Crystal  Symmetry  System  Theory  Remark  E_vac − EF [eV]
HfZrNb2N4  P3m1  (11-20) surface, 7.6 Å film  DFT (PBEsol)  -  3.93
SnAg2Se3 (0 1 0)  Imm2  film 12.6 angstroms in thickness  DFT (r2SCAN)  -  5.12
AlGa2Ni3 (11-20)  P-3m1  film 8.1 angstroms in thickness  hybrid DFT (HSE06)  -  4.83
Cu2Al  -  (10-10) film, about 11 Å thick ({211} on the underlying cubic axes)  TASK  -  4.31
HfZrCuSi4  Cmcm  (001) surface, 9.1 Å film  r2SCAN+SOC  -  4.42
W8Ta2Ti  -  (001) slab, thickness t ≈ 14 Å (ordered-cell indices), Nb substitution at the outermost W sites  DFT (PBEsol)  -  3.83
Ag3MgCa2 (10-10)  P-3m1  film 13.0 angstroms in thickness  DFT (r2SCAN)  -  3.27
AuPdLaCa (1 1 0)  F-43m  film 7.6 angstroms in thickness  HSEsol+SOC  -  2.91
MoTaN (1 1 0)  P4/nmm  film 4.3 angstroms in thickness  DFT (PBEsol)  -  3.88
TaVCSe2  P3m1  free-standing 2D crystal, 2L  DFT (LDA)  doubtful  5.06
Cu3LaP2 (1 0 0)  C2/m  film 13.2 angstroms in thickness  hybrid DFT (HSE06)  -  3.29
Ir3Mg2Sb  -  (10-10) slab, thickness t ≈ 8 Å (ordered-cell indices), Cd substitution at the outermost Mg sites  DFT (PBEsol)  -  4.65
Y3Cu  P4/mmm  (110) surface, 12.2 Å film  DFT (r2SCAN)  -  2.91
CuNb2C MAX phase (11-20)  -  film 6.2 angstroms in thickness  DFT (PBEsol)  -  3.37
Co4TiGe6 (0 0 1)  I-42m  film 12.7 angstroms in thickness  hybrid DFT (HSE06)  -  5.00
Zn6CuZr2 (10-10)  P-3m1  film 9.3 angstroms in thickness  BEEF-vdW  -  3.98